triclinic CuVMoO₆ (No. 2) / r²SCAN+U+rVV10 / theoretical density 4.96 g cm⁻³ / energy relative to competing phases 20 meV atom⁻¹
monoclinic Cs₂PdTe₂ (No. 12) / r²SCAN+rVV10 / modulus of elasticity in shear 8.6 GPa / Young modulus 23.2 GPa
hexagonal Hf₄AlC₃ (No. 194) / r²SCAN / bulk modulus K 178 GPa
Se4N4 (C2/c), (100) surface / r²SCAN (remark: on (100), nearest to N and Se) / DFT-r2SCAN reaction barrier for H₂ dissociation starting from the free molecule and clean surface 1.44 eV / energy of the H₂ dissociation transition state with the r2SCAN functional 1.44 eV
monoclinic BiHf₁₇Sn₆O₄₈ (No. 3) / HSE / computed band gap 1.87 eV
Mg8Zn3GaSe12 (P1), (100) surface / r²SCAN / γ_surf 0.43 J/m²
cubic Ca₃TeO₆ (No. 206) / r²SCAN / theoretical density 4.09 g cm⁻³ / energy relative to competing phases 97 meV atom⁻¹ / cohesive energy 5.08 eV atom⁻¹
monoclinic Fe₂Pd₅Au₂ (No. 12) / r²SCAN / theoretical density 12.70 g cm⁻³ / cohesive energy 4.18 eV atom⁻¹ / density of states at the Fermi level 0.435 per eV per atom
monoclinic Hf₃Ge₇TcSiF₃₂ (No. 6) / r²SCAN+rVV10 / computed band gap 2.79 eV
cubic TiCu₂₄Al₇(110) surface (No. 225) / r²SCAN / γ_surf 1.57 J/m²
monoclinic Zr₅Ge₂ (No. 15) / r²SCAN / E_form -0.58 eV atom⁻¹
CsCl-type MgTl(111) surface / r²SCAN / WF 3.74 eV